{"compound": "wurtzite GaN", "system": "(Sc_Ga + Nᵢ) complex, charge +2, spin 1/2, about Cs symmetry, nucleus: Sc with 6 N at 2.02 to 2.40 Å, part of the defect, 2.36 Å from the atom with the most spin", "method": "PBEsol on HSE06 geometries", "remark": "transition-metal guests' couplings missed their lab check", "⁴⁵Sc isotropic hfc constant [MHz]": -11.7, "⁴⁵Sc dipolar hyperfine coupling constant T (A∥ = a_iso + 2T) [MHz]": 1.42}
{"compound": "4H-SiC", "space_group": "P6₃mc", "system": "(B_Si + Sc_Si) complex, 4H polytype, charge -1, spin 1/2, on the hexagonal site of Si and the quasi-cubic site of Si, about Cs symmetry, nucleus: Sc with 5 C at 2.09 to 2.81 Å, part of the defect, 2.15 Å from the atom with the most spin", "method": "r2SCAN on HSE06 geometries", "remark": "transition-metal guests' couplings missed their lab check", "⁴⁵Sc isotropic hfc constant [MHz]": 113, "⁴⁵Sc dipolar hyperfine coupling constant T (A∥ = a_iso + 2T) [MHz]": 31.3}
{"compound": "HfZrO₄", "space_group": "Pc", "system": "(Sc_Hf + Ta_Hf) complex, polar orthorhombic phase, Hf and Zr in alternate (001) planes, charge +1, spin 1/2, about C1 symmetry, nucleus: Sc with 7 O at 2.11 to 2.42 Å, part of the defect, 2.16 Å from the atom with the most spin", "method": "HSE06", "remark": "transition-metal guests' couplings missed their lab check", "⁴⁵Sc isotropic hfc constant [MHz]": -14.9, "⁴⁵Sc dipolar hyperfine coupling constant T (A∥ = a_iso + 2T) [MHz]": -0.33}
{"compound": "ferroelectric orthorhombic HfO₂", "system": "(Sc_Hf + Zr_Hf) complex, charge 0, spin 1/2, about C1 symmetry, nucleus: Sc with 7 O at 2.11 to 2.30 Å, part of the defect, 2.16 Å from the atom with the most spin", "method": "DD-PBE0 on HSE06 geometries", "remark": "transition-metal guests' couplings missed their lab check; the electron may be partly the host's own", "⁴⁵Sc isotropic hfc constant [MHz]": -14.1, "⁴⁵Sc dipolar hyperfine coupling constant T (A∥ = a_iso + 2T) [MHz]": -0.32}
{"compound": "wurtzite AlN", "space_group": "P63mc", "system": "Sc on Al's site next to Y on Al's site, charge -1, spin 1/2, about C1 symmetry, nucleus: Sc with 4 N at 2.04 to 2.11 Å, part of the defect and with the most spin", "method": "DD-PBE0 on HSE06 geometries", "remark": "transition-metal guests' couplings missed their lab check; the orbital term is left out, and may be large", "⁴⁵Sc isotropic hfc constant [MHz]": 58.5, "⁴⁵Sc dipolar hyperfine coupling constant T (A∥ = a_iso + 2T) [MHz]": 33.8}
{"compound": "monoclinic ZrO2", "space_group": "P21/c", "system": "Nb on Zr's site next to Sc on Zr's site, charge -1, spin 1/2, about C1 symmetry, nucleus: Sc with 7 O at 2.07 to 2.32 Å, part of the defect, 3.87 Å from the atom with the most spin", "method": "r2SCAN on HSE06 geometries", "remark": "transition-metal guests' couplings missed their lab check", "⁴⁵Sc isotropic hfc constant [MHz]": 4.32, "⁴⁵Sc dipolar hyperfine coupling constant T (A∥ = a_iso + 2T) [MHz]": 0.77}